First-principles data

compound & case & method & remark & singlet energy relative to the triplet [kJ mol⁻¹] \\
\hline
gaseous IrO(hfac)(CO) & hfac: hexafluoroacetylacetonate & r²SCAN-D4//ωB97X-D3(BJ) & the singlet is spin-contaminated, so the true gap may be twice this; strong spin-orbit coupling is left out & 27.3 \\
gaseous MoBrCl3 & - & r²SCAN-D4//ωB97X-D3(BJ) & the singlet is spin-contaminated, so the true gap may be twice this & 42.0 \\
gaseous Mo(HCOO)I3 & - & ωB97M-V//ωB97X-D3(BJ) & the singlet is spin-contaminated, so the true gap may be twice this & 35.1 \\
gaseous Rh(PH2)Cl2 & - & ωB97M-V//ωB97X-D3(BJ) & the singlet is spin-contaminated, so the true gap may be twice this & 15.2 \\
gaseous MoHCpCl2 & - & r²SCAN-D4//ωB97X-D3(BJ) & the singlet is spin-contaminated, so the true gap may be twice this & 10.5 \\